First-principles data

tetragonal PdIrFe2 (space group P4/mmm) was studied in DFT (r2SCAN), where its permittivity at 633 nm (ε1) equals 8.1 and its permittivity at 633 nm (ε2) equals 35.